First-principles data

Task: estimate the PBEsol result for Zn substituting for In in Sc3In2N5 (C2/m) (1 in 6).
Answer: substitutional energy 1.0 eV

Task: estimate the LDA result for the CoPdSi2 (001) surface (P2_1) (4.6 Å slab) (remark: doubtful: it includes the strain energy of another functional's geometry).
Answer: surface energy σ 1.5 J/m2

Q: What does HSE06@PBE give for the KMgSb (100) surface (P4/nmm) (19.4 Å slab)?
A: The electron affinity (EA) is 2.4 eV.

Task: estimate the HSEsol result for neutral Se_Sb (6-fold site) in antimony selenide (Pnma) (supercell of 40 atoms).
Answer: calculated occupied-unoccupied gap 0.000 eV

Q: What does PBEsol give for GaAl2N3 (Cm)?
A: The mean atomic volume is 11 Å³ per atom.

Q: What does vdW-DF2 give for Cd_Fe in R-phase bismuth ferrite (substitution level 1/6)?
A: The calculated max. energy gap near EF is 0.329 eV and the calculated occupied-unoccupied gap is 0.000 eV.

Task: estimate the PBE result for the FeNiB2 (010) surface (Pmc2_1) (11.8 Å slab) (remark: doubtful).
Answer: work function Φ 5.1 eV

Q: What does LDA give for the cubic cadmium fluoride (110) surface (5.6 Å slab)?
A: The electron affinity (EA) is 4.6 eV.
Measurements on CdF2 (fluorite, Fm-3m) find an electron affinity of 4 eV (single crystal, photoemission yield).

Task: estimate the HSE06@PBE result for the LiP5 (100) surface (Pna2_1) (15.7 Å slab).
Answer: electron affinity (EA) 3.5 eV

Q: What does PBEsol give for the AgGaSeTe (010) surface (Cc) (12.9 Å slab)?
A: The ionization potential is 5.3 eV.

Q: What does HSE06 give for neutral V_In (next to 1 Ga and 3 Se) in In2Ga2S3Se (P3m1) (supercell of 32 atoms) (remark: doubtful: the moment doesn't fit the electron count, so bands are partly filled on this k-mesh)?
A: The calculated occupied-unoccupied gap is 0.000 eV, the total magnetic moment per cell is 1.454 μ_B and the maximum local spin moment is 0.285 μ_B.

Q: What does HSE06+D3(BJ) give for the (100) surface of Cd4ZnS3Se2 (Imm2) (6.2 Å film)?
A: The electron affinity (EA) is 3.7 eV.

Task: estimate the PBEsol result for the (010) surface of NbW2Mo2 (Fmmm) (6.7 Å film).
Answer: avg. NN distance rNN 2.688 angstrom, separation of the film's two opposite outermost atomic planes 4.643 angstrom and shortest interatomic distance 2.656 angstrom

Task: estimate the LDA result for a sheet of ScSbSeTe2 (R3m) (1 layer) (remark: doubtful).
Answer: ionization potential 5.9 eV

Task: estimate the PW91 result for the GaVC2 (11-20) surface (P6_3mc) (5.0 Å slab) (remark: doubtful: it includes the strain energy of another functional's geometry).
Answer: surface energy σ 1.9 J/m2

Q: What does PBEsol give for the NaTl-type LiCd (111) surface (15.3 Å slab)?
A: The N(E) within ~0.2 eV of EF is 0.464 states/eV per atom.